DFT results

formula; case; functional; remark; distance from N to the nearest host atom [Å]; number of nearest neighbours of N
additional N atom in a-Ru70Ta30; ground-state site, average across supercells; r2SCAN; "a most stable site has a host atom moved to another place, and a lower one may have been missed; a learned potential made the glass"; 2.03; 5